{"formula": "hexagonal GaN", "case": "F at an interstitial site next to substitutional Be on the Ga site (F_{i}–Be_{Ga}), charge -1, Cs symmetry, local vibrational mode: the 4th highest of 7, in a phonon gap", "xc": "r2SCAN meta-GGA", "angle of the mode eigenvector to the crystallographic c axis at the defect's beryllium atom [°]": 72}